First-principles data

BaCuCrAs2 [I-4m2], all spins aligned parallel
functional: HSE06
net magnetization: 0.60 μB/atom

tungsten diarsenide [C2/m], ε_biax = +2.4% in the (001) plane, all other strains zero
functional: HSE06
calculated energy band gap: 0.00 eV

IrPt [R-3m]
functional: HSE06
remark: doubtful: it includes the strain energy of another functional's geometry
E − E(I41/amd): 26.76 meV atom⁻¹

Cu6MoO8 [Pm-3]
functional: PBEsol+DMFT
largest paramagnetic-state d-shell local moment at long times: 1.843 μ_B
maximum instantaneous local moment of a d shell: 2.200 μ_B

BiSF [P4/nmm], cell parameters taken from YSF
functional: r2SCAN
Voigt–Reuss–Hill shear modulus: 59.73 GPa
Hill-averaged Young's modulus: 159.0 GPa
elastic modulus C11: 226.6 GPa
elastic modulus C12: 124.0 GPa
elastic modulus C13: 118.8 GPa

ordered HfS1.5Se0.5 [C2/m]
functional: rev-vdW-DF2
volume per atom: 23.4 Å^3/atom

CdTe [R3m]
functional: PET-OMat-S (machine-learned potential)
bulk elastic modulus: 33 GPa
observed: CdTe (F-43m): bulk modulus = 42.9 GPa

KBaP [F-43m]
functional: SCAN+rVV10
absorption edge at α = 10 μm⁻¹: 2.269 eV
optical reflectivity at a wavelength of 589 nm: 26.64 %
real refractive index (589 nm): 3.104
Im(ñ) at 589 nm: 0.288
real refractive index (193 nm): 1.408
Im(ñ) at 193 nm: 0.947

Au2Ag3NiIn2 [Amm2]
functional: r2SCAN
calculated energy band gap: 0.00 eV

C8H8I4 [P21/c], +3% [010] uniaxial strain, lateral dimensions fixed
functional: r2SCAN+D3(BJ)
directional harmonic mean hole mass ⟨1/mh*⟩⁻¹: 1.383 mₑ

C16H22O8 [P-1], at 1 gigapascals
functional: HSE06+D3(BJ)
calculated minimum direct band gap: 3.923 eV
directional harmonic mean hole mass ⟨1/mh*⟩⁻¹: 2.905 mₑ

PdNiSi [P4/nmm]
functional: PBEsol
density of states within about 0.2 eV of the Fermi energy: 0.136 states/eV per atom
Voigt–Reuss–Hill shear modulus: 77.51 GPa
Hill-averaged Young's modulus: 206.9 GPa
elastic modulus C11: 262.7 GPa
elastic modulus C12: 186.6 GPa
elastic modulus C13: 154.6 GPa